Computed values

| Crystal | Symmetry | Case | Theory | Remark | Result |
|---|---|---|---|---|---|
| Ru2Al3 | I4/mmm | unsupported 0.65-nm-thick nanosheet with (110) faces, made, 3 atomic layers | PBEsol on rescaled r2SCAN geometries | - | density of states at the Fermi level 0.577 states/(eV atom) |
| clean TiN(100) slab | - | Cl atom (bonded to W) of intact adsorbed WOCl4, coverage 0.86 per nm² | PBEsol ΔSCF on r2SCAN+rVV10 geometries | its lab check passed, but had no case like this; a charge-transfer final state, so the main line may lie higher | Cl 2p3/2 BE (vs. E_F, one-point calibration to experiment) 198.00 eV |
| HfZrO4 | Pc | Si on Hf's site next to interstitial H, polar orthorhombic phase, Hf and Zr in alternate (001) planes, charge 0, spin 1/2, about C1 symmetry, nucleus: O with 1 H at 1.00 Å, 2 Zr at 2.17 to 2.29 Å and 1 Hf at 2.22 Å, 2.81 Å from the atom with the most spin | HSE06 hybrid DFT | this charge is never the stable one | l = 1 component of the spin population in the atom's PAW sphere 0.072 electrons |
| surface reaction Ti(C6H6)2* → Ti(C6H6)* + C6H6* over Si-terminated C54-phase TiSi2(111) pre-covered by 7.7 adsorbed CH3 per square nanometre | - | 1.82 nm² cell | harmonic transition-state theory on RPBE//rev-vdW-DF2 | the surface itself rearranges; may be too fast, as any rise to the separated fragments isn't counted | base-10 logarithm of the reaction probability per incident gas molecule at 300 °C, if not blocked by the layer -26.9 |
| gas-phase protolysis Sc(acac)3 + CH3OH → Sc(CH3O)(acac)2 + Hacac | - | Hacac: acetylacetone (enol), acac: acetylacetonate | collision-limit rate theory on PBE0-D3(BJ)//ωB97X-D3(BJ) | the same calculation in ωB97M-V missed its lab check on rates; no saddle was found, and the real rate may be far lower | log10 of the upper-bound bimolecular rate constant in cm³/(molecule·s) at 100 °C (high-pressure limit) -17.2; log10 of the upper-bound bimolecular rate constant in cm³/(molecule·s) at 200 °C (high-pressure limit) -15.2; log10 of the upper-bound bimolecular rate constant in cm³/(molecule·s) at 300 °C (high-pressure limit) -13.9; log10 of the upper-bound bimolecular rate constant in cm³/(molecule·s) at 400 °C (high-pressure limit) -13.0 |
| P_Si point defect near the interface of SiO2 on Si3N4 | - | 0.9 Å into the amorphous SiO2 from interface 2, at a site bonded to 1 N + 3 O | TASK | one site in one model; a metastable level in HSE06; the same calculation in HSE06 missed its lab check | +1/0 CTL referenced to the VBM of amorphous Si3N4 2.11 eV; 0/-1 CTL referenced to the VBM of amorphous Si3N4 1.90 eV |
| diffusion of the pair of substitutional W and a vacancy on Ni sites along the (110) twin boundary in MnP-type NiSi | - | - | RPBE | not checked against measurements | E_m along [001] 2.08 eV; E_m along [1-10] 2.08 eV; excess migration barrier over bulk for the easiest direction 0.11 eV; migration barrier in the easiest direction minus the bulk's, plus the segregation energy -0.76 eV |
| amorphous SiO2 slab carrying 4.1 F atoms per nm² of surface | - | etch step (*O)3SiF + HF(g) + NH3(g) → (*O)2SiF2 + *OH + NH3(g) (HF breaking the Si-O back bond, with NH3 as the proton's relay), at the Si that starts bonded to F at 1.56, O at 1.61, O at 1.62 and O at 1.64 Å, whose 1.64 Å bond breaks, 1.45 nm² cell | RPBE//r2SCAN+rVV10 | not checked against measurements; one patch of a glass that a learned potential made; one site of one small amorphous model; the surface is metastable, as it has a lower form | coadsorption energy E_coads of both reactant molecules (negative = bound) -0.23 eV; ΔE_rxn with reactants and products at infinite separation -1.23 eV; ΔE_r for the most favorable site identified (isolated reactants → isolated products) -1.31 eV; energy of reaction from infinitely separated reactants to surface-bound products prior to desorption -1.60 eV; E_des of the gaseous product 0.37 eV |